Computed values

An ordered monolayer of the aminosilane C15H35NOSi (O-H* + R-SiMe2(NMe2) → O-SiMe2R* + HNMe2, R = 11-hydroxyundecyl) on hydroxylated α-cristobalite SiO$_{2}$(101) with 4.9 OH/nm² as single silanols (2.45 molecules per nm², 2 per cell) was studied in r2SCAN+rVV10 on rev-vdW-DF2 geometries (remark: this kind of calculation missed its lab check; such changes were mostly too negative), where its change in work function after coating, taken as the vacuum-level step with band bending neglected equals -0.52 eV.

Within r2SCAN+rVV10 on rev-vdW-DF2 geometries, an ordered monolayer of the thiol C11H22S (R-SH → RS* + H*, R = undec-10-enyl, H* on a surface anion) on bare monoclinic HfO2(-111) (4.58 molecules per nm², 2 per cell) (remark: this kind of calculation missed its lab check; such changes were mostly too negative; protons moved, so the layer isn't quite the equation's product) is found to have a change in work function after coating, taken as the vacuum-level step with band bending neglected of -0.41 eV.

An ordered monolayer of the alkyne C20H38 (R-C≡CH → RCC* + ½ H2, R = octadecyl) on (0001) face of bare ruthenium (4.54 molecules per nm², 2 per cell) was studied in BEEF-vdW on rev-vdW-DF2 geometries (remark: this kind of calculation missed its lab check; such changes were mostly too negative), where its work function change upon coating equals -1.21 eV.

An ordered monolayer of the thiol C4H10S (R-SH → RS* + H*, R = butyl, H* on a surface anion) on bare rutile TiO2(110) (3.49 molecules per nm², 2 per cell) was studied in rev-vdW-DF2 (remark: this kind of calculation missed its lab check; sensitive to the slab's thickness; such changes were mostly too negative; protons moved, so the layer isn't quite the equation's product), where its change in work function after coating, taken as the vacuum-level step with band bending neglected equals -1.27 eV.